| Crystal | Symmetry | Method | Volume-specific absorption cross-section σ_abs/V of a small sphere in H₂O (400–700 nm) [μm²/μm³] | Volume-specific absorption cross-section σ_abs/V of a small sphere in H₂O (700–1350 nm) [μm²/μm³] |
|---|---|---|---|---|
| MgZrSb | I4/mmm | r2SCAN | 13 | 8.4 |
| tetragonal Ca2 Fe1 O4 | I4/mmm, no. 139 | r²SCAN+U | 7.4 | 18 |
| hexagonal B6 Mo1 V2 | P6/mmm, no. 191 | r2SCAN | 18 | 2.7 |
| rhombohedral Ga1 Ni8 Sc3 | R3m, no. 160 | r2SCAN | 16 | 3.8 |
| orthorhombic Sr1 Y5 Zn6 | Cmmm, no. 65 | r2SCAN | 17 | 7.8 |
| hexagonal C3 Sn1 Ti4 | P63/mmc, no. 194 | r2SCAN | 13 | 4.8 |
| tetragonal Ni5 S1 Sn1 | P4/mmm, no. 123 | r2SCAN | 22 | 5.2 |
| trigonal Mo1 Ta1 Ti1 | P3m1, no. 156 | r2SCAN | 12 | 4.1 |
| hexagonal Ag6 Al4 Y1 | P-6m2, no. 187 | r2SCAN | 18 | 4.7 |
| tetragonal Pd1 Pt1 Ti4 | P4/mmm, no. 123 | r2SCAN | 15 | 4.1 |
| hexagonal C2 In1 Se1 Ti4 | P-6m2, no. 187 | r2SCAN | 15 | 5.6 |
| monoclinic Ba5 La1 S6 | C2/m, no. 12 | r²SCAN+rVV10 | 0.60 | 8.6 |
| tetragonal P2 Pa1 Pd1 | I4/mmm, no. 139 | r2SCAN | 13 | 3.8 |
| BaPtBiAs | Cmcm | r²SCAN+rVV10 | 18 | 7.5 |
| tetragonal Ac1 H1 Hg1 Mg1 | P4/nmm, no. 129 | r2SCAN | 15 | 11 |
| Ta3SbS8 | P63mc | r2SCAN | 15 | 8.7 |
| Ru3IrO8 | Immm | r2SCAN | 20 | 9.1 |
| tetragonal Ga6 In1 | P4/nbm, no. 125 | r2SCAN | 3.8 | 1.2 |
| hexagonal Eu1 Hg1 Sn1 | P63mc, no. 186 | r2SCAN | 12 | 3.2 |
| La4AuGa3 | Pmm2 | r2SCAN | 22 | 6.1 |
| orthorhombic Ni2 Sc3 Y1 | Pmc21, no. 26 | r2SCAN | 17 | 6.2 |
| hexagonal Al3 Ga4 | P63/m, no. 176 | r2SCAN | 4.3 | 1.2 |
| tetragonal Ag1 Ga1 Sr2 | P4/mmm, no. 123 | r2SCAN | 35 | 8.3 |
| La6SbP2Te3 | C2/m | r²SCAN+rVV10 | 8.5 | 15 |
| LaRhAgSn2 | P4/nmm | r2SCAN | 22 | 7.8 |
| orthorhombic Ba1 Mg4 Si2 | Cmmm, no. 65 | r2SCAN | 12 | 4.4 |
| orthorhombic Au6 Pd5 Zn1 | Immm, no. 71 | r2SCAN | 20 | 5.5 |
| tetragonal Ge2 Zn1 Zr1 | P4/nmm, no. 129 | r2SCAN | 11 | 3.8 |
| Ca3Pd2Sn3 | C2/m | r2SCAN | 26 | 6.1 |
| hexagonal Al1 Ge1 La1 | P63/mmc, no. 194 | r2SCAN | 18 | 5.3 |
| La6Sn2CN | Fm-3m | r2SCAN | 16 | 8.7 |
| hexagonal Cu1 Hf3 Sb2 Zr3 | P-62m, no. 189 | r2SCAN | 15 | 4.9 |